| Compound | Case | Method | Remark | Zirconium-91 principal hyperfine coupling (smallest in magnitude) [MHz] | ⁹¹Zr principal hyperfine coupling constant of intermediate magnitude [MHz] | Largest-magnitude principal value of the ⁹¹Zr hyperfine tensor [MHz] |
|---|---|---|---|---|---|---|
| monoclinic ZrO2 | nitrogen-for-oxygen substitution complexed with a nitrogen-for-oxygen substitution, charge +2, spin 1, on the O site with 3 Zr at a mean 2.09 Å and the O site with 3 Zr at a mean 2.09 Å, about C1 symmetry, nucleus: Zr with 6 O at 2.08 to 2.26 Å and 1 N at 2.29 Å, 3.04 Å from the atom with the most spin | DFT-HSE06 | the ground state is unsure; the isotropic part is numerically unsure by about 3 MHz; the isotropic part lacks core polarization | -19.0 | -19.4 | -29.0 |